DFT results

Pb2Hg4Se3S3 [P1] (+1% biaxial strain in the (001) plane) was studied in DD-r2SCANH, where its calculated smallest direct gap equals 2.224 eV. ZnAlPS [R3m, #160] (+2% biaxial strain in the (10-10) plane, other dimensions held) was studied in LAK, where its calculated smallest direct gap equals 2.881 eV. Within DFT (PBEsol), Ca4H6BrCl [C2/m, #12] (+1.5% biaxial strain in the (010) plane) is found to have a calculated smallest direct gap of 1.622 eV. MgZnPb2As4 (magnesium zinc lead arsenide) [I-4, #82] (on the lattice of MgZnSn2As4) was studied in hybrid DFT (HSE06), where its calculated smallest direct gap equals 0.276 eV.